Simulation summary

- BaZnGe (space group P63/mmc): r2SCAN Ge 4p PDOS per atom integrated over occupied states 4.2, centre of gravity of the occupied Ge 4p states with respect to the Fermi energy -1.76 eV
- rhombohedral PbSb$_2$Te$_4$ (space group No. 166): r²SCAN+rVV10 Pb 6s PDOS per atom integrated over occupied states 1.9, occupied Pb 6s band centre relative to the VBM -8.02 eV, Pb 6p PDOS per atom integrated over occupied states 1.9, Sb 5s PDOS per atom integrated over occupied states 1.9, occupied Sb 5s band centre relative to the VBM -9.06 eV, Sb 5p PDOS per atom integrated over occupied states 2.7